DFT results

| compound | case | method | remark | result |
|---|---|---|---|---|
| hydroxylated monoclinic ZrO2(-111), with 4.5 bridging OH per nm², carrying the product of O-H* + Ru(dmpd)2 → O-Ru(dmpd)* + Hdmpd | reaction Ru(dmpd)* + H2 → RuH* + Hdmpd, supercell area of 1.33 nm² | optB88-vdW//r2SCAN+rVV10 | not checked against measurements; includes a rearrangement of the surface; the precursor's own reaction is doubtful | activation barrier (from the adsorbed state) 0.83 eV |
| a-HfO2 slab with 6.7 surface OH per nm² | reaction O-H* + HfCpCl3 → O-Hf(C5H5)Cl2* + HCl (HfCpCl3 = trichloro(cyclopentadienyl)hafnium) at a full inhibitor layer of butanethiol (bound by BuSH + OH* → C4H9S* + H2O; 3.3 per nm²), supercell area 1.19 nm², p_gas = 10 Pa | transition-state theory on optB88-vdW//r2SCAN+rVV10 | not checked against measurements; from a constrained structure, not a true saddle; one patch of a glass that a learned potential made; with estimated vibrations | Arrhenius activation energy of the reaction from the adsorbed state (250 °C) 1.07 eV; log10 of the rate constant of the reaction from the adsorbed state in s⁻¹ (250 °C) 1.9; log10 of the reaction probability per collision (250 °C) -2.8 |
| amorphous Al2O3 bearing 7.2 fluorine atoms per square nanometer | reaction HfCl4 → HfCl3* + Cl* at a full inhibitor layer of aniline (bound by aniline → aniline*; 0.9 per nm²), supercell area of 1.11 nm² | optB88-vdW//r2SCAN+rVV10 | not checked against measurements; one patch of a glass that a learned potential made; the slab has a lower form | transition-state energy (relative to the separated reactants) -1.11 eV; activation barrier (from the adsorbed state) 0.25 eV; shift of the transition-state energy by the inhibitor (inhibited less uninhibited surface, each at its best site) 0.10 eV |
| clean tungsten (110) surface | bis(acetylacetonato)dioxomolybdenum adsorbed on a full inhibitor layer of acetic acid (bound by AcOH → C2H3O2* + ½ H2; 7.4 per nm²), supercell area 1.48 nm², p_gas = 10 Pa | transition-state theory on rev-vdW-DF2//r2SCAN+rVV10 | not checked against measurements; with estimated vibrations | log10 of the equilibrium fractional coverage by the intact molecule, ignoring reactions (250 °C) -8.8 |
| model of the native oxide film on cobalt, wurtzite CoO(0001) with bridging OH at a surface density of 5.7 nm⁻² | bis(cyclopentadienyl)dimethylhafnium adsorbed, supercell area of 1.40 nm² | transition-state theory on HSE06-D3(BJ)//r2SCAN+rVV10 | not checked against measurements | Arrhenius activation energy of molecular desorption (250 °C) 0.76 eV; log10 of the rate constant of molecular desorption in s⁻¹ (150 °C) 8.5; log10 of the rate constant of molecular desorption in s⁻¹ (250 °C) 10.3; log10 of the rate constant of molecular desorption in s⁻¹ (350 °C) 11.4; log10 of the rate constant of molecular desorption in s⁻¹ (450 °C) 12.3 |
| clean tantalum (110) surface | bis(ethylcyclopentadienyl)ruthenium adsorbed, supercell area of 1.23 nm² | transition-state theory on optB88-vdW//r2SCAN+rVV10 | not checked against measurements; the adsorbed molecule has a nearly broken bond | Arrhenius activation energy of molecular desorption (250 °C) 3.90 eV; log10 of the rate constant of molecular desorption in s⁻¹ (150 °C) -27.7; log10 of the rate constant of molecular desorption in s⁻¹ (250 °C) -18.8; log10 of the rate constant of molecular desorption in s⁻¹ (350 °C) -12.8; log10 of the rate constant of molecular desorption in s⁻¹ (450 °C) -8.5 |
| clean copper (111) surface | tetraisopropoxohafnium adsorbed on a full inhibitor layer of acetic acid (bound by AcOH → C2H3O2* + ½ H2; 6.7 per nm²), supercell area 1.48 nm², p_gas = 10 Pa | transition-state theory on r2SCAN+rVV10 | not checked against measurements; with estimated vibrations | log10 of the equilibrium fractional coverage by the intact molecule, ignoring reactions (250 °C) -9.0 |
| a-SiO2 slab with 4.1 surface OH per nm² | reaction O-H* + Ru(tmm)(CO)3 → O-Ru(CO)3(tmm·H)* (Ru(tmm)(CO)3 = tricarbonyl(trimethylenemethane)ruthenium) at a full inhibitor layer of octylphosphonic acid (bound by OctPO3H2 + OH* → PC8H18O3* + H2O; 4.1 per nm²), less one molecule per cell,, supercell area 1.45 nm², p_gas = 10 Pa | transition-state theory on ωB97M-V//r2SCAN+rVV10 | not checked against measurements; an unconfirmed saddle; one patch of a glass that a learned potential made; the reference layer relaxed to a lower form; the slab has a lower form; with estimated vibrations | log10 of the rate constant of the reaction from the adsorbed state in s⁻¹ (250 °C) -6.5 |
| bare TiN(100) surface | reaction Hf(OtBu)4 → Hf(OtBu)3* + OtBu* (Hf(OtBu)4 = tetrakis(tert-butoxo)hafnium), supercell area of 1.78 nm² | optB88-vdW//r2SCAN+rVV10 | not checked against measurements | reaction energy (from the separated reactants to the adsorbed products) -2.57 eV |
| clean ruthenium (0001) surface | reaction CCTBA → C12H9Co2O6* + H* (by C-H scission; CCTBA = dicobalt hexacarbonyl tert-butylacetylene) at a full inhibitor layer of aniline (bound by aniline → C6H6N* + ½ H2; 1.9 per nm²), supercell area 1.57 nm², p_gas = 10 Pa | transition-state theory on rev-vdW-DF2//r2SCAN+rVV10 | not checked against measurements; from a constrained structure, not a true saddle; other bonds change too; the inhibitors move aside, over an unknown barrier; the top may be a constrained point on the way into the layer; with estimated vibrations | log10 of the rate constant of the reaction from the adsorbed state in s⁻¹ (250 °C) 7.7 |
| Si(100)-(2×1):H with one H per dimer atom | bis(acetylacetonato)dicarbonylruthenium adsorbed, supercell area 2.36 nm², p_gas = 10 Pa | transition-state theory on HSE06-D3(BJ)//r2SCAN+rVV10 | not checked against measurements | log10 of the equilibrium fractional coverage by the intact molecule, ignoring reactions (250 °C) -8.8 |
| amorphous Si3N4 with 4.3 NH2 and 4.3 NH per nm², carrying the product of N-H* + Ru(EtCp)(NC4H4) → N-Ru(EtCp)* + pyrrole | reaction Ru(EtCp)* + H2 → RuH* + EtCpH, supercell area 1.16 nm², p_gas = 10 Pa | transition-state theory on r2SCAN+rVV10 | not checked against measurements; a lower path may exist; its edge-sharing tetrahedra may be unusually reactive; one patch of a glass that a learned potential made; the precursor's own reaction is doubtful; the saddle covers only part of the step; the slab has a lower form; with estimated vibrations | log10 of the prefactor of the reaction from the adsorbed state in s⁻¹ (250 °C) 10.4; log10 of the rate constant of the reaction from the adsorbed state in s⁻¹ (250 °C) 2.8 |
| amorphous MoO3 with 4.1 OH per nm² (a model of molybdenum's native oxide) | H2O adsorbed on a full inhibitor layer of acetic acid (bound by AcOH + OH* → C2H3O2* + H2O; 4.1 per nm²), 1.46 nm² cell, gas at 10 Pa | transition-state theory on HSE06-D3(BJ)//r2SCAN+rVV10 | r2SCAN+rVV10 missed its lab check on layers' densities and losses; one patch of a glass that a learned potential made | log10 of the equilibrium fractional coverage by the intact molecule, ignoring reactions (250 °C) -7.7 |
| amorphous WO3 with 4.1 OH/nm² (model of the native oxide on W) | reaction Mo(cht)(CO)3 → Mo(cht)(CO)2* + CO (Mo(cht)(CO)3 = tricarbonyl(cycloheptatriene)molybdenum), supercell area of 1.46 nm² | optB88-vdW//r2SCAN+rVV10 | r2SCAN+rVV10 missed its lab check on barriers; a structure isn't fully relaxed; one patch of a glass that a learned potential made; the path was followed in a higher electronic state | activation barrier (from the adsorbed state) 1.66 eV; transition-state energy (relative to the separated reactants) 0.61 eV |
| clean molybdenum (110) surface | reaction [C8H17S]* + MoO2Cl2 → Cl* + [C8H17S]MoO2Cl at a full inhibitor layer of 1-octanethiol (bound by OctSH → C8H17S* + ½ H2; 5.9 per nm²), less one molecule per cell,, supercell area of 1.54 nm² | r2SCAN+rVV10 | not checked against measurements; the reference layer relaxed to a lower form | reaction energy (from the separated reactants to the separated products) 2.06 eV |
| hydroxylated hexagonal La2O3(0001) (10.0 OH/nm²) | bis(ethylcyclopentadienyl)ruthenium adsorbed on a full inhibitor layer of butanethiol (bound by BuSH + OH* → C4H9S* + H2O; 5.8 per nm²), less one molecule per cell,, supercell area 1.20 nm², p_gas = 10 Pa | transition-state theory on optB88-vdW//r2SCAN+rVV10 | not checked against measurements; the slab has a lower form; the surface has many forms, and lower ones may exist; with estimated vibrations | log10 of the equilibrium fractional coverage by the intact molecule, ignoring reactions (250 °C) -4.8 |